When PbSi6C7 (space group R3m, rhombohedral) is calculated with GGA-PBEsol, the near-Fermi-level density of states (DOS, window half-width ≈ 0.4 eV) is 0.037 states/eV per atom.

When HfZrN2 (space group P3m1) is calculated with MS2, the near-Fermi-level density of states (DOS, window half-width ≈ 0.4 eV) is 0.256 states/eV per atom.

When TiAl2N3 (space group Cmcm, orthorhombic) is calculated with GGA-PBE, the near-Fermi-level density of states (DOS, window half-width ≈ 0.4 eV) is 0.233 states/eV per atom.

When Ti3O5 (trititanium pentaoxide) (space group C2/m, monoclinic) (-0.5% biaxial strain in the (100) plane) is calculated with r²SCAN (remark: doubtful), the near-Fermi-level density of states (DOS, window half-width ≈ 0.4 eV) is 0.379 states/eV per atom.